Computed values

According to rev-vdW-DF2, the reaction AlF2I* → AlF2* + I* on Al-terminated γ-TiAl(110) has an Al-I separation at the saddle point for the dissociating bond of 3.09 Å, a transition-state imaginary-mode wavenumber with immobile slab atoms, sign dropped of 28 cm⁻¹, a net adsorbate charge at the transition state from Bader analysis of -1.24 e and a zero-point vibrational energy correction to the forward reaction barrier of -0.01 eV.